Simulation summary

- ScZr$_2$Al (No. 123): PBEsol K$_0$ 93 GPa
- CuSiP2 (I-42d): PET-OMAD-S (machine-learned potential) K$_0$ 101 GPa